First-principles data

| Compound | Space group | System | Method | Magnetic moment [Bohr magnetons per atom] |
|---|---|---|---|---|
| Ba2ZrMoO6 | Fm-3m | -1.2% axial strain in the [111] direction | DFT-PBEsol | 0.06 |
| La3TiAl2O9 | P4/mmm | - | vdW-DF-C09 | 0.04 |